{"compound": "CeRh₄B₄", "space_group": "P4₂/nmc, tetragonal", "method": "PBEsol, quasi-harmonic to first order", "DFT-PBEsol average linear TEC in the range 300–1000 K [10⁻⁶/K]": 8.9, "average linear thermal expansion coefficient at 300 K (PBEsol) [10⁻⁶/K]": 7.6, "average Grüneisen parameter at 300 K (PBEsol)": 1.85, "PBEsol thermal pressure coefficient at 300 K [MPa/K]": 5.55}